## trigonal Ta2Mo in No. 164, with the lattice vectors of W2Mo
PBEsol results
mean nearest-neighbor separation: 2.712 angstrom
mean Ta-site bond distance (CN = 8): 2.733 angstrom

## cubic SnSb in No. 221, with the lattice vectors of BiSb
r2SCAN results
mean nearest-neighbor separation: 3.362 angstrom
mean Sn-site bond distance (CN = 8): 3.362 angstrom